Computed values

formula  symmetry  system  theory  remark  result
heavily sulfur-doped BP (F-43m, 1.3×10²¹ dopant atoms/cm³ on 3.12% of the phosphorus sites)  -  neutral dopants arranged periodically, fixed undoped r2SCAN cell, without spin-orbit interaction  TASK on r2SCAN geometries  not checked against measurements  shift of the valence band edge on doping (aligned at the host's cores) -0.089 eV; spectral weight kept by the valence band edge 99 %; share of the valence band edge on S 1.2 %; shift of the conduction band edge on doping (aligned at the host's cores) -0.097 eV; spectral weight kept by the conduction band edge 98 %; share of the conduction band edge on S 4.3 %
the gas-phase protolysis SiH(N(CH3)2)(OCH3)2 + CH3OH → Si(N(CH3)2)(OCH3)3 + H2  -  -  transition-state theory with Eckart tunneling on PBE0-D3(BJ)//ωB97X-D3(BJ)  the same calculation in ωB97M-V missed its lab check on rates  log10 of the rate constant in cm³ molecule⁻¹ s⁻¹ (100 °C, high-pressure limit) -29.2; log10 of the rate constant in cm³ molecule⁻¹ s⁻¹ (200 °C, high-pressure limit) -26.4; log10 of the rate constant in cm³ molecule⁻¹ s⁻¹ (300 °C, high-pressure limit) -24.4; log10 of the rate constant in cm³ molecule⁻¹ s⁻¹ (400 °C, high-pressure limit) -23.0
interstitial H near the interface of Al2O3 on Al0.25Ga0.75N(0001)  -  2.1 Å into the amorphous Al2O3 from interface 2, the N face, (000-1), of Al0.25Ga0.75N against Al2O3, bonded to 1 O at charge +1, bonded to 2 Al at charge -1  TASK  one site in one model; its depth differs with its charge; the same calculation in HSE06 missed its lab check  effective correlation energy U (charge 0) -3.36 eV
rutile TiO2  P42/mnm  Au on Ti's site, net spin 0 μB at charge -1 and 1 μB at charge -2  DD-r2SCAN  depends on the cell's size; a lower state was found; from an extrapolated curve; such barriers missed their lab check, and real ones can be far lower  classical capture barrier from the configuration-coordinate curves (electron capture at charge -1) 0.02 eV
β-phase Si3N4(0001) at coverages of 6.0 NH2 nm⁻² and 6.0 NH nm⁻²  -  reaction N-H* + N-Ti(OiPr)3* → (N)2Ti(OiPr)2* + iPrOH (later ligand exchange; following N-H* + Ti(OiPr)4 → N-Ti(OiPr)3* + iPrOH; the grafted Ti is bonded to one NH of the surface), 1.50 nm² supercell  transition-state theory on rev-vdW-DF2//r2SCAN+rVV10  r2SCAN+rVV10 missed its lab check on barriers; may be largely strain; the products lie above the transition state  log10 of the rate constant of crossing the barrier in s⁻¹ (100 °C) -1.9; log10 of the rate constant of crossing the barrier in s⁻¹ (200 °C) 1.0; log10 of the rate constant of crossing the barrier in s⁻¹ (300 °C) 3.0; log10 of the rate constant of crossing the barrier in s⁻¹ (400 °C) 4.3
zinc-blende ZnS(110), with one H2S for each top Zn, a third of them split into SH and H  -  band of the antisymmetric C-H stretch of CH3 bonded to Si (6 modes per cell) at the reacting site after the step S-H* + SiMe3(NMe2) → S-SiMe3* + HNMe2, 1.2 nm² cell  DFT-PBEsol  not checked against measurements; the product may have lower forms  infrared intensity (per cell, field normal to the surface) 2.0 km/mol
Ta(110) (clean surface)  -  F atom (in C4F2; bonded to C; F-C 1.38 Å) of reacted hexafluorobutadiene (split into 4 × F (on Ta) and C4F2 (on Ta)), adsorbed at an areal density of 0.81/nm²  r2SCAN on r2SCAN+rVV10 geometries  other products may be lower  Bader charge of F (ground state) -0.65 e; Bader charge of F (with the core hole, counting its charge) 0.01 e; adsorbate's gain of Bader electrons with the core hole (which overstates the charge transfer) 0.76
OH-terminated amorphous InGaZnO4 (6.9 OH nm⁻²)  -  band of the torsion of OH bonded to Si (one mode per cell) at the reacting site after the step O-Si(SiCl3)Cl2* + H2O → O-Si(SiCl3)Cl(OH)* + HCl (earlier: Si2Cl6 binds at O-H and loses Cl as HCl; SiCl3 = trichlorosilyl), cell area 1.2 nm²  DFT-PBEsol  such values missed their lab check in r2SCAN+rVV10; one small patch, and a learned potential made the glass; another conformer than in r2SCAN+rVV10; the product may have lower forms  harmonic wavenumber 878 cm-1
extra nickel atom in phosphosilicate glass with a 1:8 P-to-Si ratio  -  most stable site in each amorphous cell, cell-averaged  r2SCAN+rVV10 on r2SCAN geometries  not checked against measurements; the glass is a bond-switching model  transition level above valence band (+2/+1) 1.58 eV; transition level above valence band (+1/0) 3.34 eV; transition level above valence band (0/-1) 3.97 eV
wurtzite AlN  P63mc  B on Al's site next to S on N's site, charge +1, atom: B with 3 N at 1.60 Å and 1 S at 2.06 Å, part of the defect  r2SCAN ΔSCF  such values missed their lab check, which had only other elements  core-level B 1s binding-energy shift (relative to B on Al's site at charge 0) 0.51 eV; initial-state part of the B 1s shift (relative to B on Al's site at charge 0) 0.52 eV; final-state (screening) part of the B 1s shift (relative to B on Al's site at charge 0) -0.01 eV
4H-SiC  P6_3mc  Ti–C complex (Ti_Si–C_i), 4H polytype, charge -1, spin 1/2, on the quasi-cubic site of Si, about Cs symmetry, nucleus: Ti with 5 C at 1.91 to 2.09 Å, part of the defect, 1.91 Å from the atom with the most spin  DD-PBE0 on HSE06 geometries  not checked against measurements  quadrupole coupling eQVzz/h of ⁴⁷Ti -46.9 MHz
non-crystalline Ga-Zn oxide of metal composition Ga:Zn = 1:2  -  O atom (bonded to 1 Ga and 2 Zn; to 1 Ga and 3 Zn without the defect; 1.98 Å from the defect) at interstitial H (charge -1; as a hydroxyl; nearest metals Zn at 2.5 Å, Ga at 2.5 Å, Zn at 2.6 Å, Zn at 2.7 Å and Zn at 3.0 Å)  DFT-r2SCAN  not checked against measurements; a learned potential made the glass; metals trap two of the electrons, and in HSE06 such forms are almost never as stable as charge +1; includes a lasting rearrangement of the glass; without the cell's charged background, about 0.2 eV higher per unit of positive charge; with the core hole its sign may differ  initial-state O 1s binding-energy shift (relative to its element's mean in the defect-free film) 0.09 eV; initial-state O 1s binding-energy shift (relative to the same atom without the defect) -0.05 eV